DFT results

formula	symmetry	case	functional	result
ZnCoAl4O8	F-43m	-	r²SCAN+U	specific isochoric heat capacity cv at T = 298 K 0.655 kJ/(kg K)
LaAuOS	Cmme	temperature: 600 K	r²SCAN	median vg (heat carriers, lowest-κ direction) 1.7 km/s; κ-weighted median phonon lifetime for transport along the least conductive direction 26 ps